Simulation summary

Si substituting for In (next to 1 In and 3 Se) in In3GaTeSe3 in P3m1 (16.7% Si) was studied in PBE+rVV10L, where its computed gap between filled and empty levels equals 0.000 eV.
Within PBE+D3, a neutral In vacancy in zinc-blende InAs in F-43m (32-atom cell) (remark: doubtful: the moment doesn't fit the electron count, so bands are partly filled on this k-mesh) is found to have a computed gap between filled and empty levels of 0.000 eV.
Within r2SCAN+D3(BJ), Si_In (site 3 of 6) in In3As2Sb in Pm (1 in 12) is found to have a computed gap between filled and empty levels of 0.000 eV.
Within PBE+D3(BJ), neutral Vac_In (site 1 of 3) in ordered In0.5Ga0.5N in P3m1 (36-atom cell) is found to have a computed gap between filled and empty levels of 0.000 eV.
N_S (next to 3 Hf) in HfSnS4 in P-3m1 (1 in 16) was studied in PBE0, where its computed gap between filled and empty levels equals 0.000 eV.
Within HSE, Nb substituting for Sn (next to 6 S) in SnSSe in P3m1 (1 in 8) (remark: doubtful: the step to a band edge, which was taken from another method's bands, may not hold here) is found to have a computed gap between filled and empty levels of 0.000 eV.
Neutral In_i in ordered InP0.8As0.2 in Cm (30-atom cell) was studied in PBE+D3, where its computed gap between filled and empty levels equals 0.000 eV.
Neutral I_As in MoAsI in P63mc (24-atom cell) was studied in rev-vdW-DF2, where its computed gap between filled and empty levels equals 0.000 eV.
Ce substituting for La in LaAlO3 in Imma (12.5% Ce) was studied in GGA-PBEsol (remark: doubtful), where its computed gap between filled and empty levels equals 0.113 eV.
Sb_S (site 2 of 2) in SnPtS2Se2 in P3m1 (1 in 8) was studied in PBE+D3(BJ), where its computed gap between filled and empty levels equals 0.000 eV.
Within MS2, As_S (next to 3 Ti) in TiSnS4 in P-3m1 (25% As) is found to have a computed gap between filled and empty levels of 0.000 eV.
A two-dimensional structure of GeSSe was studied in GGA-PBE, where its computed gap between filled and empty levels equals 0.137 eV and its computed widest gap near the Fermi level equals 0.471 eV.
Within rSCAN, niobium monophosphide in I41md is found to have a computed gap between filled and empty levels of 0.000 eV.
Within optB88-vdW+U, Co3IrSi4 in R3 is found to have a computed gap between filled and empty levels of 0.000 eV.
Within PBE+D3, Pb_In (next to 1 Ga and 3 S) in In2Ga2SSe3 in P3m1 (25% Pb) is found to have a computed gap between filled and empty levels of 0.000 eV.
Within GGA-PBEsol, Sn_P (site 4 of 6) in In3GaAl2P6 in P3m1 (16.7% Sn) is found to have a computed gap between filled and empty levels of 0.000 eV.
Within PBE0, Nb substituting for Ti in TiSiO4 in Cmmm (1 in 4) is found to have a computed gap between filled and empty levels of 0.000 eV.
Bi substituting for Ge in Zn2SiGeAs4 in I-4 (1 in 4) was studied in r2SCAN+rVV10, where its computed gap between filled and empty levels equals 0.000 eV.
Within HSE, N_O (next to 3 O, 2 Ta and 2 Y) in yttrium orthotantalate in P21 (1 in 16) is found to have a computed gap between filled and empty levels of 2.492 eV, a net spin moment of the cell of 1 μB and a largest spin moment on one atom of 0.517 μB.
InGa2As3 in Cm (under +0.8% of biaxial strain in the (10-10) plane ({211} on the underlying cubic axes)) was studied in PBE+D3(BJ) (remark: doubtful: the k-points may have missed a band edge, or a crossing of bands), where its computed gap between filled and empty levels equals 0.021 eV.
Within GGA-PBEsol, In_Si (next to 4 Si) in ordered Si0.625Ge0.375 in P-43m (20% In) is found to have a computed gap between filled and empty levels of 0.000 eV.
Within HSE, neutral Vac_S in anhydrous calcium sulfate in F-43m (24-atom cell) is found to have a computed gap between filled and empty levels of 3.432 eV, a net spin moment of the cell of 6 μB and a largest spin moment on one atom of 1.283 μB.
Within GGA-PBE, a neutral Pt vacancy in YPtSb in F-43m (48-atom cell) is found to have a computed gap between filled and empty levels of 0.179 eV.
Within PBE+D3(BJ), SnWS3Se in P3m1 is found to have a computed gap between filled and empty levels of 0.000 eV.